Computed values

Q: What does DFT (LDA) give for monoclinic PdCoTe$_{2}$Se$_{2}$ (space group P2/m)?
A: The mean density of states in a window of roughly ±0.2 eV centred on E$_{F}$ is 0.393 states/eV per atom.

Task: estimate the DFT-r2SCAN result for B2 TiNi.
Answer: mean density of states in a window of roughly ±0.2 eV centred on E$_{F}$ 1.268 states/eV per atom and average Fermi velocity 3.578 10⁵ m/s